Within r2SCAN+rVV10, Al-doped, O-deficient Pca2_1 ZrO2 with Al on 6.25% of cation sites and O vacancies on 1.56% (charge-compensating) plus 1.56% (uncompensated) of the O sites (no applied stress, one quasirandom Zr30Al2O62 supercell, lowest-energy route found for polarity inversion of 32 f.u., path unconstrained) (remark: the saddle is unconfirmed) is found to have a volume per cation site (at the transition state) of 33.23 Å³ and a calculated band gap (at the transition state) of 1.74 eV. Within r2SCAN+rVV10, t-HfO2:La (P42/nmc) with 6.25% La on the cation sublattice and 1.56% charge-compensating V_O on the O sublattice (epitaxially strained to the (001) plane of the polar phase at -2% biaxial strain, in its own lowest-energy orientation, single Hf30La2O63 SQS) (remark: the tetragonal cell is distorted, and is tetragonal only on average) is found to have a volume per cation site of 33.32 Å³ and a mean in-plane stress (positive if tensile) of -5.7 GPa. Within r2SCAN+rVV10, O-substituted wurtzite Al0.75Sc0.25N (anion-site fraction 6.25%) with compensating cation vacancies (cation-site fraction 2.08%) ((0001) film, εxx = εyy = +3%, single SQS cell (Al35Sc12N45O3)) is found to have a volume per cation site of 23.06 Å³, a c/a ratio of 1.458, a mean internal parameter u of 0.4076 and a mean in-plane stress (positive if tensile) of 9.0 GPa. sphalerite-type ZnO with Sr occupying 16.7% of the cation sublattice (fully relaxed, single Zn40Sr8O48 SQS) was studied in r2SCAN+rVV10, where its volume per cation site equals 25.54 Å³. Sn-substituted Pca2₁ HfO2, 6.25% of cation sites ((001) film, εxx = εyy = +2%, single SQS cell (Hf30Sn2O64)) was studied in r2SCAN+rVV10, where its volume per cation site equals 34.13 Å³, its mean polar displacement of the anions from their fluorite sites equals 0.250 Å and its mean in-plane stress (positive if tensile) equals 8.0 GPa. Within r2SCAN+rVV10, the polar Pca2₁ phase of HfO2 with 6.25 cat.% Al and compensating vacancies on 1.56% of O sites ((111) film, in-plane biaxial strain +1%, a single quasi-random Hf30Al2O63 configuration, best (lowest) unconstrained path found for reversing P in 32 f.u.) is found to have a volume per cation site (at the transition state) of 33.19 Å³ and a calculated band gap (at the transition state) of 4.54 eV. the polar Pca2₁ phase of HfO2 with 6.25 cat.% Mg and compensating vacancies on 3.12% of O sites ((111) film, εxx = εyy = +2%, single SQS cell (Hf30Mg2O62)) was studied in r2SCAN+rVV10, where its volume per cation site equals 33.70 Å³, its mean polar displacement of the anions from their fluorite sites equals 0.227 Å and its mean in-plane stress (positive if tensile) equals 6.0 GPa. Al-doped, O-deficient Pca2_1 Hf0.5Zr0.5O2 with Al on 6.25% of cation sites and O vacancies on 1.56% (charge-compensating) plus 3.12% (uncompensated) of the O sites (no applied stress, one quasirandom Hf15Zr15Al2O61 supercell, lowest-energy route found for polarity inversion of 32 f.u., path unconstrained) was studied in r2SCAN+rVV10 (remark: the saddle is unconfirmed), where its volume per cation site (at the transition state) equals 32.80 Å³ and its calculated band gap (at the transition state) equals 1.35 eV. Within r2SCAN+rVV10, the polar Pca2₁ phase of ZrO2 with 6.25 cat.% Sc and compensating vacancies on 1.56% of O sites ((001) film, in-plane biaxial strain +1%, a single quasi-random Zr30Sc2O63 configuration, best (lowest) unconstrained path found for reversing P in 32 f.u.) is found to have a volume per cation site (at the transition state) of 34.56 Å³ and a calculated band gap (at the transition state) of 4.10 eV. Within r2SCAN+rVV10, Al-doped monoclinic Hf0.5Zr0.5O2 (P21/c) with Al on 6.25% of cation sites and charge-compensating vacancies on 1.56% of O sites (epitaxially strained to the (001) plane of the polar phase at -2% biaxial strain, in its own lowest-energy orientation, single Hf15Zr15Al2O63 SQS) is found to have a volume per cation site of 33.40 Å³ and a mean in-plane stress (positive if tensile) of -8.3 GPa. Within r2SCAN+rVV10, layered hexagonal Al0.75Sc0.25N alloyed with Ga (8.33% of the cation sublattice), flat layers imposed (in-plane cell vectors of the wurtzite phase's (0001) plane scaled by +2% biaxial strain, one special quasi-random Al32Sc12Ga4N48 cell) is found to have a volume per cation site of 20.67 Å³, a c/a ratio of 1.343 and a mean in-plane stress (positive if tensile) of -15.5 GPa. the polar Pca2₁ phase of Hf0.5Zr0.5O2 with 6.25 cat.% Ga and compensating vacancies on 1.56% of O sites (ε = +2% (biaxial), (001) film, Hf15Zr15Ga2O63 SQS supercell, uniform P reversal, oxygen moving across the cation planes via a Pbcm structure) was studied in r2SCAN+rVV10, where its volume per cation site (at the transition state) equals 33.27 Å³ and its calculated band gap (at the transition state) equals 3.52 eV. Within r2SCAN+rVV10, Zn+Zr co-substituted GaN in the zinc blende structure (cation site fractions: Zn 12.5%, Zr 12.5%) (fully relaxed, single Ga36Zn6Zr6N48 SQS) is found to have a volume per cation site of 23.75 Å³. Within r2SCAN+rVV10, t-HfO2:Ca (P42/nmc) with 3.12% Ca on the cation sublattice and 1.56% charge-compensating V_O on the O sublattice (epitaxially strained to the (111) plane of the polar phase at -3% biaxial strain, in its own lowest-energy orientation, single Hf31CaO63 SQS) (remark: the tetragonal cell is distorted, and is tetragonal only on average) is found to have a volume per cation site of 33.94 Å³ and a mean in-plane stress (positive if tensile) of 1.5 GPa. Within r2SCAN+rVV10, polar orthorhombic (Pca21) ZrO2 with Ta on 3.12% of the cation sites and N on 1.56% of the anion sites (stress-free, one quasi-random Zr31TaO63N cell, lowest unconstrained path found for polarization reversal in 32 formula units) is found to have a volume per cation site (at the transition state) of 33.91 Å³ and a calculated band gap (at the transition state) of 4.20 eV. layered hexagonal (held flat) AlN with Sc on 8.33% of the cation sites (clamped to the wurtzite phase's (0001) plane at +2% biaxial strain, one quasi-random Al44Sc4N48 cell) was studied in r2SCAN+rVV10, where its volume per cation site equals 19.21 Å³, its c/a ratio equals 1.348 and its mean in-plane stress (positive if tensile) equals -19.5 GPa. wurtzite Al0.67Sc0.33N doped with Ca on 6.25% of cation sites and charge-compensated by vacancies on 2.08% of the N sites (no applied stress, one quasirandom Al29Sc16Ca3N47 supercell, lowest-energy route found for polarity inversion of 48 f.u., path unconstrained) was studied in r2SCAN+rVV10, where its volume per cation site (at the transition state) equals 22.71 Å³, its c/a ratio (at the transition state) equals 1.249 and its calculated band gap (at the transition state) equals 1.22 eV. P21/c ZrO2 with 6.25% of the cations replaced by Si (epitaxially strained to the (111) plane of the polar phase at -2% biaxial strain, in its own lowest-energy orientation, single Zr30Si2O64 SQS) was studied in r2SCAN+rVV10 (remark: the monoclinic phase is strongly distorted), where its volume per cation site equals 34.81 Å³ and its mean in-plane stress (positive if tensile) equals -1.5 GPa. Within r2SCAN+rVV10, the polar Pca2₁ phase of HfO2 with 6.25 cat.% La and compensating vacancies on 1.56% of O sites (zero pressure, single Hf30La2O63 SQS realization, uniform (no nucleation or domain walls) switching via Pbcm with through-plane O displacement past the cations) is found to have a volume per cation site (at the transition state) of 33.13 Å³ and a calculated band gap (at the transition state) of 3.95 eV. Within r2SCAN+rVV10, Ce-substituted Pca2₁ ZrO2, 6.25% of cation sites (epitaxially strained to the (111) plane of the polar phase at +2% biaxial strain, in its own lowest-energy orientation, single Zr30Ce2O64 SQS) is found to have a volume per cation site of 35.18 Å³ and a mean in-plane stress (positive if tensile) of 6.3 GPa. the polar Pca2₁ phase of ZrO2 with 3.12 cat.% Ca and compensating vacancies on 1.56% of O sites (ε = 0% (biaxial), (001) film, Zr31CaO63 SQS supercell, uniform P reversal, oxygen moving across the cation planes via a Pbcm structure) was studied in r2SCAN+rVV10, where its volume per cation site (at the transition state) equals 33.29 Å³ and its calculated band gap (at the transition state) equals 3.67 eV. Within r2SCAN+rVV10, wurtzite AlN with Be on 25% of the cation sites and Sn on 25% of the cation sites (stress-free, one quasi-random Al24Be12Sn12N48 cell) is found to have a volume per cation site of 21.52 Å³, a c/a ratio of 1.600 and a mean internal parameter u of 0.3807. AlN (wurtzite), Sc content 16.7% of cation sites ((0001) film, -2% biaxial strain, Al40Sc8N48 SQS cell, homogeneous polarization switching via the h-BN-like structure) was studied in r2SCAN+rVV10, where its volume per cation site (at the transition state) equals 19.15 Å³, its c/a ratio (at the transition state) equals 1.461 and its calculated band gap (at the transition state) equals 2.48 eV. t-phase HfO2 (P42/nmc) with 12.5 cation % Al filled layer by layer into adjacent cation planes stacked along [010] of the polar phase and compensating vacancies at 3.12% of the O positions (Hf28Al4O62 supercell, zero stress) was studied in r2SCAN+rVV10, where its volume per cation site equals 32.22 Å³. Within r2SCAN+rVV10, Hf,C-codoped wurtzite Al0.75Sc0.25N with 4.17% of the cation sites occupied by Hf and 4.17% of the anion sites by C (fully relaxed, single Al34Sc12Hf2C2N46 SQS) is found to have a volume per cation site of 22.85 Å³, a c/a ratio of 1.529 and a mean internal parameter u of 0.3958. antipolar Pbca HfO2 co-doped with 6.25% Ta on the cation sublattice and 3.12% N on the anion sublattice (fully relaxed, single Hf30Ta2O62N2 SQS) was studied in r2SCAN+rVV10, where its volume per cation site equals 32.78 Å³. zinc blende Al0.75Sc0.25N with compensating vacancies on 4.17% of the cation sites and compensating vacancies on 4.17% of the N sites (stress-free, one quasi-random Al34Sc12N46 cell) was studied in r2SCAN+rVV10, where its volume per cation site equals 22.36 Å³. Within r2SCAN+rVV10, GaN (wurtzite), Gd content 16.7% of cation sites (zero external stress, single Ga40Gd8N48 SQS cell, concerted ferroelectric switching via layered hexagonal geometry) (remark: 4f levels left out) is found to have a volume per cation site (at the transition state) of 24.37 Å³, a c/a ratio (at the transition state) of 1.404 and a calculated band gap (at the transition state) of 1.51 eV. polar orthorhombic (Pca21) HfO2 with Sr on 6.25% of the cation sites and compensating vacancies on 3.12% of the O sites, with the dopants filling adjacent cation planes in turn, normal to the polar phase's b axis (Hf30Sr2O62 cell at zero stress, coherent polarization reversal via the tetragonal structure) was studied in r2SCAN+rVV10 (remark: the tetragonal structure is no minimum here, so the path may pass by others), where its volume per cation site (at the transition state) equals 33.64 Å³ and its calculated band gap (at the transition state) equals 3.95 eV. wurtzite AlN co-doped with Li (16.7% of cation sites) and Ta (16.7% of cation sites) (fully relaxed, single Al32Li8Ta8N48 SQS) was studied in r2SCAN+rVV10, where its volume per cation site equals 21.74 Å³, its c/a ratio equals 1.505 and its mean internal parameter u equals 0.4007. wurtzite Al0.67Sc0.33N with silicon substituted on 6.25% of cation sites and a compensating cation-vacancy concentration of 2.08% of cation sites (zero external stress, single Al28Sc16Si3N48 SQS cell, concerted ferroelectric switching via layered hexagonal geometry) was studied in r2SCAN+rVV10, where its volume per cation site (at the transition state) equals 21.75 Å³, its c/a ratio (at the transition state) equals 1.280 and its calculated band gap (at the transition state) equals 1.88 eV. Within r2SCAN+rVV10, orthorhombic antipolar HfO2 (space group No. 61, Pbca) containing ytterbium on 6.25% of its cation sites and charge-balancing oxygen vacancies on 1.56% of its O sites (fully relaxed, single Hf30Yb2O63 SQS) is found to have a volume per cation site of 33.19 Å³.